crystal & symmetry & method & result \\
\hline
HgIn & R-3m & r²SCAN & imaginary dielectric function ε$_{2}$ (interband only) at 0.5 eV 39; imaginary dielectric function ε$_{2}$ (interband only) at 0.75 eV 42; imaginary dielectric function ε$_{2}$ (interband only) at 1 eV 17; imaginary dielectric function ε$_{2}$ (interband only) at 1.25 eV 14; imaginary dielectric function ε$_{2}$ (interband only) at 1.5 eV 13; imaginary dielectric function ε$_{2}$ (interband only) at 2 eV 14 \\
GaMg$_{4}$Sr & Cmcm & r²SCAN & imaginary dielectric function ε$_{2}$ (interband only) at 3 eV 7.8; imaginary dielectric function ε$_{2}$ (interband only) at 5 eV 2.1 \\
Pd$_{5}$SrGe$_{3}$ & Cmcm & r²SCAN & imaginary dielectric function ε$_{2}$ (interband only) at 0.5 eV 66; imaginary dielectric function ε$_{2}$ (interband only) at 0.75 eV 52; imaginary dielectric function ε$_{2}$ (interband only) at 1 eV 36; imaginary dielectric function ε$_{2}$ (interband only) at 1.25 eV 32; imaginary dielectric function ε$_{2}$ (interband only) at 1.5 eV 26; imaginary dielectric function ε$_{2}$ (interband only) at 2 eV 16 \\
Sr3Mg2As4 & C2/m & r²SCAN+rVV10 & imaginary dielectric function ε$_{2}$ (interband only) at 0.5 eV 0.83; imaginary dielectric function ε$_{2}$ (interband only) at 0.75 eV 0.58; imaginary dielectric function ε$_{2}$ (interband only) at 1 eV 0.60; imaginary dielectric function ε$_{2}$ (interband only) at 1.25 eV 0.70; imaginary dielectric function ε$_{2}$ (interband only) at 1.5 eV 1.0; imaginary dielectric function ε$_{2}$ (interband only) at 2 eV 1.7 \\